Simulation summary

Compound, Symmetry, Case, Method, Remark, Result
bare β-Si3N4(0001), -, "reaction SiH2(NEt2)2 → SiH2(NEt2)* + NEt2* (dissociative adsorption), 1.50 nm² cell", r²SCAN+rVV10, not checked against measurements; other bonds change too, ΔE_rxn (separated reactants → product) -5.58 eV
a-In-Ga-O (cation ratio In:Ga = 1:1), -, "H atom (of a hydroxyl; nearest O at 0.987 and 1.76 Å; its O has Ga at 1.92 Å (which has 4 O), In at 2.15 Å (4 O)) at an O vacancy holding two H (charge +2; as one H on metal and a hydroxyl; the missing O was bonded to 3 In and 1 Ga; nearest metals In at 2.0 Å, In at 2.2 Å, Ga at 2.4 Å, In at 2.8 Å and In at 3.8 Å)", DFT (r2SCAN), "such values missed their lab check, which had only other elements; a learned potential made the glass", electric quadrupole coupling constant C_Q of the ²H nucleus 0.222 MHz; EFG tensor asymmetry 0.11
"TaN(100) (cubic, clean, distorted)", -, "surface Ta atom (bonded to 5 N, and to N of the adsorbate; 0.5 Å below the adsorbate-free surface's top heavy atom; one of 2 alike) beside intact adsorbed Sn(NMe2)4, coverage 0.65 per nm²", r²SCAN+rVV10, "the thin slab distorts; the surface is metastable, as it has a lower form; at best metastable, as a reacted form is lower", shortest Ta–N bond 2.23 Å; largest bonded Ta–N distance 2.31 Å; d(Ta–N_ads) 2.30 Å
Re lattice diffusion in bcc W, -, -, DFT (r2SCAN), this method missed its lab check, Q (formation + migration) 5.31 eV
single Bi adatom on the Al(110) surface, -, -, r²SCAN+rVV10, this method missed its lab check on barriers, "surface migration energy by the hopping mechanism, easiest direction 0.680 eV; Ed (hopping, second easiest direction) 0.707 eV; adatom–surface atom exchange barrier, Eex 0.727 eV"
"threefold-coordinated Ge site (two Ge neighbors, one O neighbor) with H added to its dangling bond near the GeO2/Ge(001) boundary", -, 0.8 Å into the Ge from interface 1, DFT (r2SCAN), one site in one model; a lower structure may be missing; not checked against measurements, "binding energy Eb referenced to an isolated H atom, positive for a bound state, with the defect charge unchanged at 0 2.97 eV; binding energy relative to an isolated H atom with the Fermi level at the Ge valence band maximum (positive = bound) 2.97 eV; binding energy relative to an isolated H atom with the Fermi level at Ge midgap (positive = bound) 2.89 eV; dissociation energy to release a free H atom with the Fermi level at the CBM of Ge (positive if bound) 2.76 eV"
amorphous In-Ga-Zn oxide (In:Ga:Zn = 1:3:6), -, "Zn atom (bonded to 5 O; to 4 O without the defect; 2.87 Å from the defect) at interstitial H (charge -1; as a hydroxyl; nearest metals Ga at 2.5 Å, Zn at 2.7 Å, Ga at 2.8 Å, Zn at 2.9 Å and In at 2.9 Å)", LAK on r²SCAN geometries, "such values missed their lab check; a learned potential made the glass; metals trap two of the electrons, and in HSE06 such forms are almost never as stable as charge +1; includes a lasting rearrangement of the glass", C_Q(⁶⁷Zn) 21.8 MHz
Al7N8Sc, "Cm, #8", "K_Sc defect, an ordered alloy", hybrid DFT (HSE06), -, nearest-neighbor K-N distance (charge state -1) 2.26 Å; off-centre displacement of the K atom at charge -1 0.26 Å; nearest-neighbor K-N distance (charge state -2) 2.33 Å; off-centre displacement of the K atom at charge -2 0.22 Å